melt-quenched amorphous La22.4Si13.1Y1.9O62.6
functional: DFT-r2SCAN
remark: a learned potential made the glass
formation energy: -3.473 eV/atom

melt-quenched amorphous germanium-silicon-tellurium-selenium (30 at.% Ge, 8 at.% Si, 46.5 at.% Te and 15.5 at.% Se)
functional: r2SCAN+D3
remark: a learned potential made the glass
formation energy: -0.031 eV/atom

melt-quenched amorphous Si25.8Al9.1O65.2
functional: DFT-r2SCAN
remark: a learned potential made the glass
formation energy: -2.927 eV/atom

melt-quenched amorphous germanium-arsenic-tellurium-selenium (19 at.% Ge, 14 at.% As, 32.2 at.% Te and 34.8 at.% Se)
functional: r2SCAN+D3
remark: a learned potential made the glass
formation energy: -0.032 eV/atom